Crystal  Symmetry  Theory  Remark  Conduction-band effective mass [mₑ]
InAlSe2  R3m  TASK  doubtful: the gap is so narrow that the bands may be inverted  0.29